First-principles data

an extra He atom in amorphous Ru50Ta50 (in one cell, at the highest saddle of the easiest endless path, with nearby atoms Ta 2.00, Ta 2.01, Ta 2.25, Ta 2.36, Ta 2.53 Å away) was studied in DFT (r2SCAN) (remark: a learned potential made the glass), where its Bader charge of He equals -0.20 e, its rough partial volume of He equals 7.3 Å³ and its largest displacement of a host atom (one of Ta) equals 0.32 Å.